Ga3AlP3As (space group R3m), neutral Al vacancy, 32-atom cell / DFT-PBE / maximum site-projected spin moment: 0.119 Bohr magnetons
Ca2Ti2MnO8 (space group C2/m) / DFT-PBE / maximum site-projected spin moment: 2.819 Bohr magnetons